Within DFT-PBEsol, the band of the O-H stretch of weakly hydrogen-bonded OH bonded to Ge (2 modes per cell) at the reacting site after the step O-H* + SiMe3(NMe2) → O-SiMe3* + HNMe2 on Ge(100)-(2×1):H,OH (one of each per dimer, OH at the same end of every dimer in a row) (1.3 nm² per periodic cell) (remark: the product may have lower forms) is found to have an ω_harm (intensity-weighted mean) of 3453 cm^-1. Within r²SCAN+rVV10, a full inhibitor layer of CF3COOH (bound by CF3COOH → C2O2F3* + ½ H2) on bare Cu(111) surface (surface cell area 1.48 nm², 6.1 molecules nm⁻²) is found to have a mean O–Cu bond distance between adsorbate and surface of 2.04 Å, a mean Q_Bader of a molecule's largest adsorbed fragment of -0.65 e and a Δμ_z of the cell relative to the uninhibited surface, with z along the outward normal and positive meaning positive end outward of -1.15 e Å. non-polar orthorhombic (Pbcn) HfO2 with Sn on 6.25% of the cation sites and uncompensated vacancies on 1.56% of the O sites (stress-free, one quasi-random Hf30Sn2O63 cell) was studied in HSE06 on r²SCAN+rVV10 geometries (remark: not checked against measurements), where its calculated band gap (counting any defect levels) equals 4.3 eV. AlN, layered hexagonal, buckling suppressed by constraint, cation-site dopants Zn (8.33%) and V (4.17%) (zero stress, one Al₄₂Zn₄V₂N₄₈ special quasirandom structure (SQS)) was studied in DFT (LDA) (remark: not checked against measurements), where its relative energy with respect to the wurtzite phase equals 177.7 meV per formula unit.